titanium nitride (P63/mmc, no. 194) | a learned potential, harmonic, on a structure that the potential relaxed and DFT didn't | wavenumber of the lowest-lying q = 0 optical phonon computed with an ML potential (negative for an unstable mode): 119 cm⁻¹ | highest Γ-point phonon frequency without LO-TO splitting (machine-learning potential): 596 cm⁻¹ | MLIP-predicted frequency of the softest cell-doubling mode (negative for an unstable mode): 67 cm⁻¹ | largest imaginary phonon frequency from a machine-learning potential (given as negative, 0 if none): 0 cm⁻¹ | highest phonon wavenumber calculated with a machine-learning force field: 617 cm⁻¹ | ⟨ωph⟩ (ML potential): 408 cm⁻¹
RbPtTl4Te2 (P4/mmm, no. 123), element: Rb | PET-MAD, harmonic (on a structure that the potential relaxed and DFT didn't) | wavenumber of the lowest-lying q = 0 optical phonon computed with an ML potential (negative for an unstable mode): 26 cm⁻¹ | highest Γ-point phonon frequency without LO-TO splitting (machine-learning potential): 128 cm⁻¹ | MLIP-predicted frequency of the softest cell-doubling mode (negative for an unstable mode): 9 cm⁻¹ | largest imaginary phonon frequency from a machine-learning potential (given as negative, 0 if none): 0 cm⁻¹ | highest phonon wavenumber calculated with a machine-learning force field: 128 cm⁻¹ | ⟨ωph⟩ (ML potential): 68 cm⁻¹
In3Bi2 (I4/mmm, no. 139) | a learned potential, harmonic, on a structure that the potential relaxed and DFT didn't | wavenumber of the lowest-lying q = 0 optical phonon computed with an ML potential (negative for an unstable mode): 19 cm⁻¹ | highest Γ-point phonon frequency without LO-TO splitting (machine-learning potential): 136 cm⁻¹ | MLIP-predicted frequency of the softest cell-doubling mode (negative for an unstable mode): -16 cm⁻¹ | largest imaginary phonon frequency from a machine-learning potential (given as negative, 0 if none): -18 cm⁻¹ | highest phonon wavenumber calculated with a machine-learning force field: 150 cm⁻¹
NaAuBi (F-43m, no. 216) | PET-MAD, harmonic (on a structure that the potential relaxed and DFT didn't) | wavenumber of the lowest-lying q = 0 optical phonon computed with an ML potential (negative for an unstable mode): 79 cm⁻¹ | highest Γ-point phonon frequency without LO-TO splitting (machine-learning potential): 176 cm⁻¹ | MLIP-predicted frequency of the softest cell-doubling mode (negative for an unstable mode): 35 cm⁻¹ | largest imaginary phonon frequency from a machine-learning potential (given as negative, 0 if none): 0 cm⁻¹ | highest phonon wavenumber calculated with a machine-learning force field: 188 cm⁻¹ | ⟨ωph⟩ (ML potential): 100 cm⁻¹
ZrSnTe (P4/nmm, no. 129), element: Te | a learned potential, harmonic, on a structure that the potential relaxed and DFT didn't | wavenumber of the lowest-lying q = 0 optical phonon computed with an ML potential (negative for an unstable mode): 83 cm⁻¹ | highest Γ-point phonon frequency without LO-TO splitting (machine-learning potential): 222 cm⁻¹ | MLIP-predicted frequency of the softest cell-doubling mode (negative for an unstable mode): 47 cm⁻¹ | largest imaginary phonon frequency from a machine-learning potential (given as negative, 0 if none): 0 cm⁻¹ | highest phonon wavenumber calculated with a machine-learning force field: 222 cm⁻¹ | ⟨ωph⟩ (ML potential): 140 cm⁻¹
Pb2GeS3 (P-1, no. 2) | a learned potential, harmonic, on a structure that the potential relaxed and DFT didn't | wavenumber of the lowest-lying q = 0 optical phonon computed with an ML potential (negative for an unstable mode): -62 cm⁻¹ | highest Γ-point phonon frequency without LO-TO splitting (machine-learning potential): 256 cm⁻¹ | MLIP-predicted frequency of the softest cell-doubling mode (negative for an unstable mode): -48 cm⁻¹ | largest imaginary phonon frequency from a machine-learning potential (given as negative, 0 if none): -62 cm⁻¹ | highest phonon wavenumber calculated with a machine-learning force field: 265 cm⁻¹
Na2CuAu3 (R-3m) | PET-OMAD, harmonic, on a structure that the potential relaxed and DFT didn't | wavenumber of the lowest-lying q = 0 optical phonon computed with an ML potential (negative for an unstable mode): 65 cm⁻¹ | highest Γ-point phonon frequency without LO-TO splitting (machine-learning potential): 228 cm⁻¹ | MLIP-predicted frequency of the softest cell-doubling mode (negative for an unstable mode): 42 cm⁻¹ | largest imaginary phonon frequency from a machine-learning potential (given as negative, 0 if none): 0 cm⁻¹ | highest phonon wavenumber calculated with a machine-learning force field: 228 cm⁻¹ | ⟨ωph⟩ (ML potential): 122 cm⁻¹
KNaAl2Si2O8 (P1, no. 1) | a learned potential, harmonic, on a structure that the potential relaxed and DFT didn't | wavenumber of the lowest-lying q = 0 optical phonon computed with an ML potential (negative for an unstable mode): 55 cm⁻¹ | highest Γ-point phonon frequency without LO-TO splitting (machine-learning potential): 1101 cm⁻¹ | MLIP-predicted frequency of the softest cell-doubling mode (negative for an unstable mode): -8 cm⁻¹ | highest phonon wavenumber calculated with a machine-learning force field: 1129 cm⁻¹
SrCaTiO4 (I4mm, no. 107) | a learned potential, harmonic, on a structure that the potential relaxed and DFT didn't | wavenumber of the lowest-lying q = 0 optical phonon computed with an ML potential (negative for an unstable mode): 69 cm⁻¹ | highest Γ-point phonon frequency without LO-TO splitting (machine-learning potential): 630 cm⁻¹ | MLIP-predicted frequency of the softest cell-doubling mode (negative for an unstable mode): -93 cm⁻¹ | largest imaginary phonon frequency from a machine-learning potential (given as negative, 0 if none): -93 cm⁻¹ | highest phonon wavenumber calculated with a machine-learning force field: 878 cm⁻¹
Zn2AlSbN4 (Pc), element: Sb | a learned potential, harmonic, on a structure that the potential relaxed and DFT didn't | wavenumber of the lowest-lying q = 0 optical phonon computed with an ML potential (negative for an unstable mode): 114 cm⁻¹ | highest Γ-point phonon frequency without LO-TO splitting (machine-learning potential): 774 cm⁻¹ | MLIP-predicted frequency of the softest cell-doubling mode (negative for an unstable mode): 91 cm⁻¹ | largest imaginary phonon frequency from a machine-learning potential (given as negative, 0 if none): 0 cm⁻¹ | highest phonon wavenumber calculated with a machine-learning force field: 841 cm⁻¹ | ⟨ωph⟩ (ML potential): 417 cm⁻¹
bismuth monobromide (P63/mmc, no. 194) | PET-MAD, harmonic (on a structure that the potential relaxed and DFT didn't) | wavenumber of the lowest-lying q = 0 optical phonon computed with an ML potential (negative for an unstable mode): 2 cm⁻¹ | highest Γ-point phonon frequency without LO-TO splitting (machine-learning potential): 217 cm⁻¹ | MLIP-predicted frequency of the softest cell-doubling mode (negative for an unstable mode): -15 cm⁻¹ | largest imaginary phonon frequency from a machine-learning potential (given as negative, 0 if none): -17 cm⁻¹ | highest phonon wavenumber calculated with a machine-learning force field: 217 cm⁻¹
SrPt3As (P4mm, no. 99) | PET-OMAD, harmonic, on a structure that the potential relaxed and DFT didn't | wavenumber of the lowest-lying q = 0 optical phonon computed with an ML potential (negative for an unstable mode): 77 cm⁻¹ | highest Γ-point phonon frequency without LO-TO splitting (machine-learning potential): 279 cm⁻¹ | MLIP-predicted frequency of the softest cell-doubling mode (negative for an unstable mode): 43 cm⁻¹ | largest imaginary phonon frequency from a machine-learning potential (given as negative, 0 if none): 0 cm⁻¹ | highest phonon wavenumber calculated with a machine-learning force field: 289 cm⁻¹ | ⟨ωph⟩ (ML potential): 125 cm⁻¹
LiNbH6Si2O10 (P1) | a learned potential, harmonic, on a structure that the potential relaxed and DFT didn't | wavenumber of the lowest-lying q = 0 optical phonon computed with an ML potential (negative for an unstable mode): 54 cm⁻¹ | highest Γ-point phonon frequency without LO-TO splitting (machine-learning potential): 3887 cm⁻¹ | MLIP-predicted frequency of the softest cell-doubling mode (negative for an unstable mode): 39 cm⁻¹ | largest imaginary phonon frequency from a machine-learning potential (given as negative, 0 if none): 0 cm⁻¹ | highest phonon wavenumber calculated with a machine-learning force field: 3889 cm⁻¹ | ⟨ωph⟩ (ML potential): 835 cm⁻¹
Na3PO4 (P21212) | a learned potential, harmonic, on a structure that the potential relaxed and DFT didn't | wavenumber of the lowest-lying q = 0 optical phonon computed with an ML potential (negative for an unstable mode): 51 cm⁻¹ | highest Γ-point phonon frequency without LO-TO splitting (machine-learning potential): 1103 cm⁻¹ | MLIP-predicted frequency of the softest cell-doubling mode (negative for an unstable mode): -71 cm⁻¹ | largest imaginary phonon frequency from a machine-learning potential (given as negative, 0 if none): -71 cm⁻¹ | highest phonon wavenumber calculated with a machine-learning force field: 1127 cm⁻¹
BaSr2GaS4Cl (I4/mcm, no. 140) | a learned potential, harmonic, on a structure that the potential relaxed and DFT didn't | wavenumber of the lowest-lying q = 0 optical phonon computed with an ML potential (negative for an unstable mode): 69 cm⁻¹ | highest Γ-point phonon frequency without LO-TO splitting (machine-learning potential): 391 cm⁻¹ | MLIP-predicted frequency of the softest cell-doubling mode (negative for an unstable mode): 55 cm⁻¹ | largest imaginary phonon frequency from a machine-learning potential (given as negative, 0 if none): 0 cm⁻¹ | highest phonon wavenumber calculated with a machine-learning force field: 422 cm⁻¹ | ⟨ωph⟩ (ML potential): 172 cm⁻¹
RbSrAs (P4/nmm, no. 129), element: Sr | a learned potential, harmonic, on a structure that the potential relaxed and DFT didn't | wavenumber of the lowest-lying q = 0 optical phonon computed with an ML potential (negative for an unstable mode): 27 cm⁻¹ | highest Γ-point phonon frequency without LO-TO splitting (machine-learning potential): 164 cm⁻¹ | MLIP-predicted frequency of the softest cell-doubling mode (negative for an unstable mode): -25 cm⁻¹ | largest imaginary phonon frequency from a machine-learning potential (given as negative, 0 if none): -25 cm⁻¹ | highest phonon wavenumber calculated with a machine-learning force field: 181 cm⁻¹
KBe2Sb2 (I4/mmm, no. 139) | PET-MAD, harmonic, on a structure that the potential relaxed and DFT didn't | wavenumber of the lowest-lying q = 0 optical phonon computed with an ML potential (negative for an unstable mode): 76 cm⁻¹ | highest Γ-point phonon frequency without LO-TO splitting (machine-learning potential): 365 cm⁻¹ | MLIP-predicted frequency of the softest cell-doubling mode (negative for an unstable mode): 33 cm⁻¹ | largest imaginary phonon frequency from a machine-learning potential (given as negative, 0 if none): 0 cm⁻¹ | highest phonon wavenumber calculated with a machine-learning force field: 421 cm⁻¹ | ⟨ωph⟩ (ML potential): 197 cm⁻¹
LiBa6Au2 (P-62m, no. 189) | a learned potential, harmonic, on a structure that the potential relaxed and DFT didn't | wavenumber of the lowest-lying q = 0 optical phonon computed with an ML potential (negative for an unstable mode): -21 cm⁻¹ | highest Γ-point phonon frequency without LO-TO splitting (machine-learning potential): 256 cm⁻¹ | MLIP-predicted frequency of the softest cell-doubling mode (negative for an unstable mode): -21 cm⁻¹ | largest imaginary phonon frequency from a machine-learning potential (given as negative, 0 if none): -21 cm⁻¹ | highest phonon wavenumber calculated with a machine-learning force field: 263 cm⁻¹
LiTi4Si4 (C2/m) | a learned potential, harmonic, on a structure that the potential relaxed and DFT didn't | wavenumber of the lowest-lying q = 0 optical phonon computed with an ML potential (negative for an unstable mode): 135 cm⁻¹ | highest Γ-point phonon frequency without LO-TO splitting (machine-learning potential): 655 cm⁻¹ | MLIP-predicted frequency of the softest cell-doubling mode (negative for an unstable mode): 84 cm⁻¹ | largest imaginary phonon frequency from a machine-learning potential (given as negative, 0 if none): 0 cm⁻¹ | highest phonon wavenumber calculated with a machine-learning force field: 655 cm⁻¹ | ⟨ωph⟩ (ML potential): 300 cm⁻¹
Ga2BAs2O8(AsO4) (I-4, no. 82) | a learned potential, harmonic, on a structure that the potential relaxed and DFT didn't | wavenumber of the lowest-lying q = 0 optical phonon computed with an ML potential (negative for an unstable mode): 44 cm⁻¹ | highest Γ-point phonon frequency without LO-TO splitting (machine-learning potential): 1038 cm⁻¹ | MLIP-predicted frequency of the softest cell-doubling mode (negative for an unstable mode): 31 cm⁻¹ | largest imaginary phonon frequency from a machine-learning potential (given as negative, 0 if none): 0 cm⁻¹ | highest phonon wavenumber calculated with a machine-learning force field: 1075 cm⁻¹ | ⟨ωph⟩ (ML potential): 479 cm⁻¹
KNa2I3O9 (P3c1, no. 158), element: K | a learned potential, harmonic, on a structure that the potential relaxed and DFT didn't | wavenumber of the lowest-lying q = 0 optical phonon computed with an ML potential (negative for an unstable mode): 42 cm⁻¹ | highest Γ-point phonon frequency without LO-TO splitting (machine-learning potential): 817 cm⁻¹ | MLIP-predicted frequency of the softest cell-doubling mode (negative for an unstable mode): 23 cm⁻¹ | largest imaginary phonon frequency from a machine-learning potential (given as negative, 0 if none): 0 cm⁻¹ | highest phonon wavenumber calculated with a machine-learning force field: 850 cm⁻¹ | ⟨ωph⟩ (ML potential): 306 cm⁻¹
KNaI2O6 (Pc, no. 7), element: K | a learned potential, harmonic, on a structure that the potential relaxed and DFT didn't | wavenumber of the lowest-lying q = 0 optical phonon computed with an ML potential (negative for an unstable mode): 51 cm⁻¹ | MLIP-predicted frequency of the softest cell-doubling mode (negative for an unstable mode): 30 cm⁻¹ | largest imaginary phonon frequency from a machine-learning potential (given as negative, 0 if none): 0 cm⁻¹ | highest phonon wavenumber calculated with a machine-learning force field: 850 cm⁻¹ | ⟨ωph⟩ (ML potential): 303 cm⁻¹ | ω_upper/ω_lower of the lowest phonon gap (MLIP, 1 if none): 1.47
ZrOsSn (P-62m, no. 189), element: Sn | a learned potential, harmonic, on a structure that the potential relaxed and DFT didn't | wavenumber of the lowest-lying q = 0 optical phonon computed with an ML potential (negative for an unstable mode): 103 cm⁻¹ | highest Γ-point phonon frequency without LO-TO splitting (machine-learning potential): 237 cm⁻¹ | MLIP-predicted frequency of the softest cell-doubling mode (negative for an unstable mode): 63 cm⁻¹ | largest imaginary phonon frequency from a machine-learning potential (given as negative, 0 if none): 0 cm⁻¹ | highest phonon wavenumber calculated with a machine-learning force field: 259 cm⁻¹ | ⟨ωph⟩ (ML potential): 150 cm⁻¹
Ag2GaSe2I (I-4m2), element: Ag | a learned potential, harmonic, on a structure that the potential relaxed and DFT didn't | wavenumber of the lowest-lying q = 0 optical phonon computed with an ML potential (negative for an unstable mode): 21 cm⁻¹ | highest Γ-point phonon frequency without LO-TO splitting (machine-learning potential): 275 cm⁻¹ | MLIP-predicted frequency of the softest cell-doubling mode (negative for an unstable mode): -11 cm⁻¹ | largest imaginary phonon frequency from a machine-learning potential (given as negative, 0 if none): -11 cm⁻¹ | highest phonon wavenumber calculated with a machine-learning force field: 284 cm⁻¹
AuBrCl2 (C2/m, no. 12) | PET-MAD, harmonic (on a structure that the potential relaxed and DFT didn't) | wavenumber of the lowest-lying q = 0 optical phonon computed with an ML potential (negative for an unstable mode): 39 cm⁻¹ | highest Γ-point phonon frequency without LO-TO splitting (machine-learning potential): 357 cm⁻¹ | MLIP-predicted frequency of the softest cell-doubling mode (negative for an unstable mode): -15 cm⁻¹ | largest imaginary phonon frequency from a machine-learning potential (given as negative, 0 if none): -15 cm⁻¹ | highest phonon wavenumber calculated with a machine-learning force field: 364 cm⁻¹
potassium iodate (R-3, no. 148) | a learned potential, harmonic, on a structure that the potential relaxed and DFT didn't | wavenumber of the lowest-lying q = 0 optical phonon computed with an ML potential (negative for an unstable mode): -45 cm⁻¹ | highest Γ-point phonon frequency without LO-TO splitting (machine-learning potential): 825 cm⁻¹ | MLIP-predicted frequency of the softest cell-doubling mode (negative for an unstable mode): -33 cm⁻¹ | largest imaginary phonon frequency from a machine-learning potential (given as negative, 0 if none): -45 cm⁻¹ | highest phonon wavenumber calculated with a machine-learning force field: 838 cm⁻¹
Ba2SeCl2 (P-3m1, no. 164) | PET-MAD, harmonic (on a structure that the potential relaxed and DFT didn't) | wavenumber of the lowest-lying q = 0 optical phonon computed with an ML potential (negative for an unstable mode): 61 cm⁻¹ | highest Γ-point phonon frequency without LO-TO splitting (machine-learning potential): 172 cm⁻¹ | MLIP-predicted frequency of the softest cell-doubling mode (negative for an unstable mode): 37 cm⁻¹ | largest imaginary phonon frequency from a machine-learning potential (given as negative, 0 if none): 0 cm⁻¹ | highest phonon wavenumber calculated with a machine-learning force field: 198 cm⁻¹ | ⟨ωph⟩ (ML potential): 111 cm⁻¹
KMg2Cd2As3 (R-3m, no. 166), element: K | PET-MAD, harmonic (on a structure that the potential relaxed and DFT didn't) | wavenumber of the lowest-lying q = 0 optical phonon computed with an ML potential (negative for an unstable mode): 47 cm⁻¹ | highest Γ-point phonon frequency without LO-TO splitting (machine-learning potential): 334 cm⁻¹ | MLIP-predicted frequency of the softest cell-doubling mode (negative for an unstable mode): 27 cm⁻¹ | largest imaginary phonon frequency from a machine-learning potential (given as negative, 0 if none): 0 cm⁻¹ | highest phonon wavenumber calculated with a machine-learning force field: 334 cm⁻¹ | ⟨ωph⟩ (ML potential): 147 cm⁻¹
SrTc2N2 (P-3m1, no. 164), element: Tc | a learned potential, harmonic, on a structure that the potential relaxed and DFT didn't | wavenumber of the lowest-lying q = 0 optical phonon computed with an ML potential (negative for an unstable mode): 141 cm⁻¹ | highest Γ-point phonon frequency without LO-TO splitting (machine-learning potential): 652 cm⁻¹ | MLIP-predicted frequency of the softest cell-doubling mode (negative for an unstable mode): 84 cm⁻¹ | largest imaginary phonon frequency from a machine-learning potential (given as negative, 0 if none): 0 cm⁻¹ | highest phonon wavenumber calculated with a machine-learning force field: 654 cm⁻¹ | ⟨ωph⟩ (ML potential): 323 cm⁻¹
HfCu (Pm-3m, no. 221) | a learned potential, harmonic, on a structure that the potential relaxed and DFT didn't | wavenumber of the lowest-lying q = 0 optical phonon computed with an ML potential (negative for an unstable mode): 154 cm⁻¹ | highest Γ-point phonon frequency without LO-TO splitting (machine-learning potential): 154 cm⁻¹ | MLIP-predicted frequency of the softest cell-doubling mode (negative for an unstable mode): -25 cm⁻¹ | largest imaginary phonon frequency from a machine-learning potential (given as negative, 0 if none): -25 cm⁻¹ | highest phonon wavenumber calculated with a machine-learning force field: 162 cm⁻¹
KGaS2 (C2/c) | a learned potential, harmonic, on a structure that the potential relaxed and DFT didn't | wavenumber of the lowest-lying q = 0 optical phonon computed with an ML potential (negative for an unstable mode): 32 cm⁻¹ | highest Γ-point phonon frequency without LO-TO splitting (machine-learning potential): 408 cm⁻¹ | MLIP-predicted frequency of the softest cell-doubling mode (negative for an unstable mode): 19 cm⁻¹ | largest imaginary phonon frequency from a machine-learning potential (given as negative, 0 if none): 0 cm⁻¹ | highest phonon wavenumber calculated with a machine-learning force field: 412 cm⁻¹ | ⟨ωph⟩ (ML potential): 196 cm⁻¹
BaSnCl4 (P4/mmm, no. 123) | a learned potential, harmonic, on a structure that the potential relaxed and DFT didn't | wavenumber of the lowest-lying q = 0 optical phonon computed with an ML potential (negative for an unstable mode): -77 cm⁻¹ | highest Γ-point phonon frequency without LO-TO splitting (machine-learning potential): 211 cm⁻¹ | MLIP-predicted frequency of the softest cell-doubling mode (negative for an unstable mode): -79 cm⁻¹ | largest imaginary phonon frequency from a machine-learning potential (given as negative, 0 if none): -79 cm⁻¹ | highest phonon wavenumber calculated with a machine-learning force field: 225 cm⁻¹